Computed values

Within rev-vdW-DF2, a neutral H vacancy (site 2 of 2) in H4CdZnO4 (P2/m) (30-atom cell, from the pure elements) is found to have a formation energy of 2.36 eV.

Neutral antisite Ni on the Zr sublattice in cubic zirconium nickel antimonide (Zr3Ni3Sb4) (I-43d) (40-atom supercell, referenced to the pure elements) was studied in LDA (remark: doubtful: it includes the strain energy of another functional's geometry), where its formation energy equals 4.10 eV.